Simulation summary

[r²SCAN+rVV10] bare NiSi(010), in the setting Pnma, whose b is the shortest axis, Cl atom (in Cl3Ti; bonded to Ti, and to Si of the surface; one of 2 alike) of reacted TiCl4 (split into Cl3Ti (on Ni and Si) and Cl (on Si)), coverage 0.89 per nm² (remark: the thin slab distorts; the surface is metastable, as it has a lower form; other products may be lower): length of the Cl–Ti bond = 2.56 Å, Cl–Si bond length to the surface = 2.20 Å, perpendicular height above the outermost heavy atom of the adsorbate-free substrate = 2.1 Å
[r²SCAN+rVV10] clean TiN(100) slab, Cl atom (bonded to Ti of the surface) of adsorbed atomic Cl, adsorption density 0.86 nm⁻²: Cl–Ti bond length to the surface = 2.35 Å, perpendicular height above the outermost heavy atom of the adsorbate-free substrate = 2.4 Å
[r²SCAN+rVV10] hydroxylated anatase TiO2(001), with 4.7 terminal OH per nm², Cl atom (in Cl3Ti; bonded to Ti; one of 2 alike) of the adsorbed product of the step O-H* + TiCl4 → O-TiCl3* + HCl, coverage 0.78 per nm² (remark: the real surface's full reconstruction is left out; the product may have lower forms): length of the Cl–Ti bond = 2.25 Å, perpendicular height above the outermost heavy atom of the adsorbate-free substrate = 2.2 Å
[r²SCAN+rVV10] bare W(110) slab, Cl atom (in Cl2Ti; bonded to Ti, and to W of the surface; one of 2 alike) of reacted TiCl4 (split into Cl2Ti (on W) and 2 × Cl (on W)), adsorption density 0.88 nm⁻² (remark: other products may be lower): length of the Cl–Ti bond = 2.33 Å, Cl–W bond length to the surface = 2.59 Å, perpendicular height above the outermost heavy atom of the adsorbate-free substrate = 2.7 Å
[r²SCAN+rVV10] Ru(0001), with a quarter layer of O in hcp hollows (2×2), Cl atom (in Cl3Ti; bonded to Ti) of the adsorbed product of the step TiCl4 → TiCl3* + Cl*, coverage 0.99 per nm² (remark: the product may have lower forms): length of the Cl–Ti bond = 2.21 Å, perpendicular height above the outermost heavy atom of the adsorbate-free substrate = 3.6 Å
[r²SCAN+rVV10] bare Mo(110) slab, Cl atom (bonded to Ti, and to Mo of the surface; one of 2 alike) of intact adsorbed TiCl4, adsorption density 0.89 nm⁻² (remark: partly dissociated, with a bond stretched by over 18%; at best metastable, as a reacted form is lower): length of the Cl–Ti bond = 2.38 Å, Cl–Mo bond length to the surface = 2.55 Å, perpendicular height above the outermost heavy atom of the adsorbate-free substrate = 2.7 Å